Simulation summary

Task: estimate the PBEsol result for diffusion of the pair of substitutional Mn and a vacancy on Al sites along the Σ5 (210)[001] symmetric tilt grain boundary in L12 Al3Sc (remark: not checked against measurements).
Answer: segregation energy referenced to the identical defect in bulk Al3Sc (negative values favor segregation) -1.59 eV